At the SOGGA level, a nanosheet of NpO5Se shows an ionisation energy of 5.4 eV.
According to r2SCAN, the honeycomb IrLi2O3 (010) surface (film thickness 8.4 Å) has an ionisation energy of 5.5 eV.
According to TM, the N3ScW (010) surface (space group P21/m) (film thickness 6.9 Å) has an ionisation energy of 4.4 eV.
According to LDA, the (100) surface of AgCd2GaO4 (space group I-42m) (7.7 Å film) has an ionisation energy of 7.0 eV.